DFT results

Q: What does r2SCAN+D3(BJ)-ATM give for Mg2SSe in P-4m2, tetragonal?
A: The ΔEf is -1.58 eV per atom.

Q: What does PBEsol+D3 give for Hg5S3Te2 in R3m, rhombohedral (remark: doubtful: it includes the strain energy of another functional's geometry)?
A: The ΔEf is -0.14 eV per atom.

Q: What does PBE0 give for NaCl-type sodium iodide (-0.5% isotropic strain within the (111) plane)?
A: The computed minimum vertical band gap is 5.450 eV.
In experiments on unstrained NaI (Fm-3m), the band gap is 5.89 eV.

Q: What does DFT-PBE give for Ti4AlN3 in P63/mmc (-2.4% uniaxial strain along [11-20])?
A: The cell parameter along the c axis is 23.61 angstrom, the ρ_calc is 4.808 g/cm3, the average nearest-neighbor distance ⟨dNN⟩ is 2.173 angstrom, the minimum first-shell distance around Al is 2.833 angstrom, the longest Al–X distance (X = first-shell neighbor) is 2.989 angstrom and the mean transverse normal strain is 0.562 %.
Experiment gives unstrained Ti4AlN3 (413 MAX phase, P63/mmc) a density of 4.7 g/cm³. Experiment gives unstrained Ti4AlN3 (P63/mmc) a = 2.99, c = 23.37 Å.

Q: What does MACE-MPA-0 (machine-learned potential) give for an atomically thin sheet of tin dichloride?
A: The mean 2D Young's modulus is 14.00 N/m.

Q: What does SCAN give for elemental cerium in Fm-3m, cubic (initial symmetry C2/m)?
A: The electronic density of states near the Fermi level (within about 0.4 eV) is 1.944 states/eV per atom.

Q: What does DFT (r2SCAN) give for tantalum niobium phosphide (TaNbP2) in P-6m2, hexagonal (remark: doubtful: it includes the strain energy of another functional's geometry)?
A: The ΔEf is -1.06 eV per atom.

Task: estimate the PET-OMat-S (machine-learned potential) result for Ga2In2PSb3 in Amm2, orthorhombic.
Answer: cell volume per atom 30.7 Å^3/atom